First-principles data

CuF8Ta (C2/m) by r²SCAN+rVV10 -> theoretical energy band gap 0.5 eV
LaSbTe3 (Pm) by r²SCAN+rVV10 -> theoretical energy band gap 0.0 eV
Ba2GaSi2O7Cl (P4bm) by DFT-HSE06 -> theoretical energy band gap 6.0 eV
ordered Ba0.5Sr0.5CaSi (Pmc21) by DFT-r2SCAN -> theoretical energy band gap 0.5 eV
B8LaY (P42/mnm) by DFT-r2SCAN -> theoretical energy band gap 0.0 eV
Al2K24P6Sb6Si2Te (P-3) by DFT-HSE06 -> theoretical energy band gap 0.9 eV
Ag2FeMg (Pmma) by DFT-r2SCAN -> theoretical energy band gap 0.0 eV
C2CoY (Amm2) by DFT-r2SCAN -> theoretical energy band gap 0.0 eV
Fe3GaIr2O9 (P63/mcm) by DFT-r2SCAN -> theoretical energy band gap 0.1 eV
LiO4PV (Pnma) by r²SCAN+U -> theoretical energy band gap 3.2 eV
Ba2Cl4K2S (C2/m) by DFT-r2SCAN -> theoretical energy band gap 3.7 eV
Ga4N5Y (Pmn21) by DFT-r2SCAN -> theoretical energy band gap 2.5 eV
CoSi2Y4 (P21) by DFT-r2SCAN -> theoretical energy band gap 0.0 eV
SrZnNiO3 (Pmc21) by r²SCAN+U -> theoretical energy band gap 2.2 eV
AlAs3In2 (I-4m2) by r²SCAN+rVV10 -> theoretical energy band gap 0.8 eV
CrDyGeO5 (Pbam) by r²SCAN+U (remark: 4f levels left out) -> theoretical energy band gap 3.4 eV
BaNaSb (P-62m) by r²SCAN+rVV10 -> theoretical energy band gap 1.1 eV
CGa (P-1) by r²SCAN+rVV10 -> theoretical energy band gap 0.0 eV
InGeSbO6 (P312) by DFT-HSE06 -> theoretical energy band gap 3.6 eV
Al3Ge3Ni (P3m1) by DFT-r2SCAN -> theoretical energy band gap 0.0 eV
LaMn2SnBi2 (P4/nmm) by r²SCAN+rVV10 -> theoretical energy band gap 0.0 eV
CdHoLiP2 (I-4m2) by DFT-r2SCAN (remark: 4f levels left out) -> theoretical energy band gap 0.0 eV
AsRb3S2SeTe (P21/c) by DD-RSH-CAM with spin-orbit coupling -> theoretical energy band gap 3.7 eV
BeMoN4WZn (Pm) by DFT-r2SCAN -> theoretical energy band gap 0.5 eV